DFT results

When S bound to the Ru vacancy in Al₃Ru₂ (I4/mmm) (S coordinated by 4 Ru and 5 Al, one Al displaced from its lattice site onto the Ru sublattice) is calculated with r²SCAN+rVV10 on rescaled r²SCAN geometries (remark: not checked against measurements), the interstitial S–vacancy binding energy without zero-point correction (positive = attractive) is 3.42 eV and the trapping energy of interstitial sulfur at the vacancy (positive if trapping is favourable, including r2SCAN zero-point energy) is 3.43 eV.
We ran PBEsol on rescaled r²SCAN geometries on S bound to the Al vacancy in niobium trialuminide (NbAl₃) (I4/mmm) (symmetry-distinct Al site of lowest energy, 4 S–Nb and 8 S–Al contacts) (remark: not checked against measurements) and found that its interstitial S–vacancy binding energy without zero-point correction (positive = attractive) is 4.27 eV and its trapping energy of interstitial sulfur at the vacancy (positive if trapping is favourable, including r2SCAN zero-point energy) is 4.31 eV.